Simulation summary

hexagonal Co<sub>3</sub>GeTi<sub>2</sub>(10-10) surface (space group No. 194), 12.5 Å thick film by HISS (remark: doubtful: the run may have ended in a false, metastable or unconverged electronic or spin state) -> work function Φ 4.4 eV
tetragonal FeNi<sub>5</sub>(110) surface (space group No. 123), 10.4 Å thick film by SOGGA -> work function Φ 4.8 eV
rhombohedral As<sub>8</sub>Pd<sub>3</sub>Rh(0001) surface (space group No. 148), 6.9 Å thick film by LDA (remark: doubtful: the cells may differ in a second way, such as a distortion that only some of them made, so their differences needn't come from the stated change) -> work function Φ 5.0 eV
trigonal Ba<sub>2</sub>MgSn<sub>6</sub>(10-10) surface (space group No. 164), 18.0 Å thick film by HSE06 -> work function Φ 2.8 eV
CrNbCN (space group R3m), (11-20) surface, 9.2 Å film by HSE12s (remark: doubtful) -> work function Φ 3.6 eV
Nb2WCN2 (space group P-6m2), (11-20) surface, 4.4 Å film by r²SCAN -> work function Φ 4.2 eV
rhombohedral Ba<sub>2</sub>CuZn(11-20) surface (space group No. 160), 6.7 Å thick film by vdW-DF -> work function Φ 1.2 eV
TaCo2NiSi5 (space group P3m1), (11-20) surface, 5.7 Å film by HSE06 -> work function Φ 4.8 eV